AsBaLi [P-6m2, no. 187], (0001)-plane biaxial strain: +1.2% | RPBE | energy relative to the unstrained structure: 2.671 meV/atom | ⟨σ∥⟩ (tension positive): 0.967 GPa
HfNbO8Ti2 [Pmmm, no. 47], (100)-plane biaxial strain: -1% | MACE-MPA-0 (machine-learned potential) | energy relative to the unstrained structure: 2.021 meV/atom | ⟨σ∥⟩ (tension positive): -2.814 GPa
Ge7SiSn4 [P3m1, no. 156], +1.6% equibiaxial strain in (0001), other strain components zero | GFN1-xTB (tight binding) | energy relative to the unstrained structure: 5.480 meV/atom | ⟨σ∥⟩ (tension positive): 1.947 GPa
rock-salt ytterbium monoselenide, (001)-plane biaxial strain: +1% | PET-OMat-S+D3(BJ) (machine-learned potential) | energy relative to the unstrained structure: 3.261 meV/atom | ⟨σ∥⟩ (tension positive): 2.350 GPa
orthorhombic dicalcium silicide [Pnma, no. 62], [100]–[010] shear strain: +1.8% | PET-OMAD-S (machine-learned potential) | energy relative to the unstrained structure: 0.918 meV/atom | tangential stress: 0.626 GPa
MgO2Zn [C2/m, no. 12], uniaxial [010] strain of +2% | PBEsol | energy relative to the unstrained structure: 2.821 meV/atom | σ_uniaxial (tensile > 0): 4.673 GPa
Co3Fe2Pt [Cmmm, no. 65], uniaxial [001] strain of -1% | EAM (force field) | energy relative to the unstrained structure: 0.353 meV/atom | σ_uniaxial (tensile > 0): -0.990 GPa
Ba2O6SnTi [P4/mmm, no. 123], (001)-plane biaxial strain: +4.5% | PBE | energy relative to the unstrained structure: 43.68 meV/atom | ⟨σ∥⟩ (tension positive): 10.46 GPa
Na2Te [Fm-3m], +2.4% uniaxial strain along [111] | PBE+D3(BJ) | energy relative to the unstrained structure: 2.081 meV/atom | σ_uniaxial (tensile > 0): 0.775 GPa
Zn2SSe [P3m1], -2.25% uniaxial strain along [0001] | PBE | energy relative to the unstrained structure: 4.156 meV/atom | σ_uniaxial (tensile > 0): -2.447 GPa
Te4TiZr, two-dimensional (2D) nanosheet, +1.5% in-plane biaxial strain | PET-OMat-S (machine-learned potential) | energy relative to the unstrained structure: 3.063 meV/atom | average in-plane stress σ2D (+ tensile, − compressive): 0.750 N/m
Ge9Si [I-4m2, no. 119], [001]–[100] shear strain: +1.2% | PET-MAD-S 1.6 (machine-learned potential) | energy relative to the unstrained structure: 0.458 meV/atom | tangential stress: 0.545 GPa
Al4NiTi [Amm2, no. 38], [100]–[001] shear strain: +1.5% | PET-OMat-S (machine-learned potential) | energy relative to the unstrained structure: 0.936 meV/atom | tangential stress: 1.330 GPa
BiMo2O6Tl [Pmm2, no. 25], (100)-plane biaxial strain: -1.5% | rev-vdW-DF2 (remark: doubtful) | energy relative to the unstrained structure: 6.626 meV/atom
HfNTi [Cmmm, no. 65], (001)-plane biaxial strain: -1.5% | PET-MAD-S 1.6 (machine-learned potential) | energy relative to the unstrained structure: 7.622 meV/atom | ⟨σ∥⟩ (tension positive): -6.097 GPa
hydrogen [Cmmm, no. 65], [010]–[100] shear strain: +0.75% | r²SCAN+D3(BJ) | energy relative to the unstrained structure: 0.009 meV/atom | tangential stress: 0.010 GPa
LaMn2Li3 [P6/mmm], +1.2% uniaxial strain along [1-100] | PET-OMat-S (machine-learned potential) | energy relative to the unstrained structure: 0.238 meV/atom | σ_uniaxial (tensile > 0): 0.281 GPa
O3-sodium cobalt oxide [R-3m, no. 166], under uniaxial strain of +3% in the [1-100] direction, other dimensions fixed | PET-MAD-S 1.6+D3(BJ) (machine-learned potential) | energy relative to the unstrained structure: 8.273 meV/atom | σ_uniaxial (tensile > 0): 9.560 GPa
AlCaCuSb2 [P3m1, no. 156], (0001)-plane biaxial strain: +1.5% | SevenNet-0 (machine-learned potential) | energy relative to the unstrained structure: 3.027 meV/atom | ⟨σ∥⟩ (tension positive): 1.111 GPa
iron palladium [P63/mmc, no. 194], (0001)-plane biaxial strain: +1% | MEAM (force field) | energy relative to the unstrained structure: 2.455 meV/atom | ⟨σ∥⟩ (tension positive): 2.799 GPa
AlAs6Ga5 [Cm, no. 8], (001)-plane biaxial strain: +1.5% | MACE-MPA-0+D3(BJ) (machine-learned potential) | energy relative to the unstrained structure: 4.939 meV/atom | ⟨σ∥⟩ (tension positive): 2.249 GPa
CdHgTe2 [R3m, no. 160], uniaxial [1-100] strain of -1.5% | PBEsol | energy relative to the unstrained structure: 0.970 meV/atom | σ_uniaxial (tensile > 0): -0.578 GPa
LaRu3Si2 [P6/mmm, no. 191], +2.4% equibiaxial strain in (0001), other strain components zero | PET-OMAD-S (machine-learned potential) | energy relative to the unstrained structure: 21.66 meV/atom | ⟨σ∥⟩ (tension positive): 8.099 GPa
Mg3As2 [Pn-3m], +2.4% biaxial strain in the (001) plane | SCAN | energy relative to the unstrained structure: 8.893 meV/atom | ⟨σ∥⟩ (tension positive): 2.567 GPa